{"compound": "the gas-phase dissociative electron attachment e⁻ + W(CO)5(NH3) → W(CO)5⁻ + NH3", "method": "ωB97M-V//ωB97X-D3(BJ)", "remark": "not checked against measurements", "0 K thermochemical threshold energy [eV]": -0.69}
{"compound": "α-cristobalite SiO₂(101) surface with 4.9 single silanols/nm²", "system": "etch step (*O)GeF3 + HCl(g) → *OH + GeClF3(g) (HCl breaking the last Ge-O back bond; once the site has reacted with 2 HF; Ge in place of the reacting Si atom; the site also has a dative bond to *OH), 1.63 nm² cell", "method": "HSE06-D3(BJ)//r2SCAN+rVV10 with a CCSD(T) cluster correction", "remark": "not checked against measurements", "binding energy of the reactant to the surface (negative if bound) [eV]": -0.39, "E(separated products) − E(separated reactants) [eV]": 0.00, "ΔE (separated reactants → adsorbed products) [eV]": -0.50}